Computed values

## Mo1 O9 W2 in Cmmm, #65, (001) biaxial strain, ε = -0.75%
r2SCAN meta-GGA results
lattice constant a: 7.349 Å
lattice constant b: 12.70 Å
lattice constant c: 3.807 Å
density: 5.677 g/cm³
mean distance to the nearest neighbour: 1.895 Å
shortest distance from O to its first shell of neighbours: 1.888 Å

## willemite-II Si3N4 in I-43d
HSE06@PBE results
calculated band gap: 5.54 eV
observed: Si3N4 (amorphous): band gap = 5.0 eV (approximate value)

## Hf2 Pb1 S6 Sr1 in Amm2, #38
PW91 results
hole mass (harmonic mean over directions): 0.413 m_e

## Ca2 O8 P2 Sr1 in R-3m, #166, +3.6% [0001] uniaxial strain
DFT (PBEsol) results
mean electron effective mass: 1.43 electron masses